DFT results

crystal  system  functional  remark  common logarithm of the barrier-crossing frequency per free site, in s⁻¹, from the gas at 1 Torr and 300 °C  common logarithm of the barrier-crossing frequency per free site, in s⁻¹, from the gas at 1 Torr and 400 °C  log k (base 10, s⁻¹) referenced to the adsorbed state, T = 100 °C  log k (base 10, s⁻¹) referenced to the adsorbed state, T = 200 °C  log k (base 10, s⁻¹) referenced to the adsorbed state, T = 300 °C  log k (base 10, s⁻¹) referenced to the adsorbed state, T = 400 °C
α-cristobalite SiO2(101) with 4.9 single Si-OH groups per nm²  reaction O-WCl3(OH)* + H2O → O-WCl2(OH)2* + HCl (co-reactant's ligand exchange; following O-H* + WCl5 → O-WCl4* + HCl and then O-WCl4* + H2O → O-WCl3(OH)* + HCl; the grafted W is bonded to one O and one OH of the surface), slab model with a 1.63 nm² lateral cell  transition-state theory on ωB97M-V//r²SCAN+rVV10  r2SCAN+rVV10 missed its lab check on barriers; a higher saddle may lie on the way; a lower path may exist; the products lie above the transition state  2.4  2.4  -1.9  1.1  3.1  4.4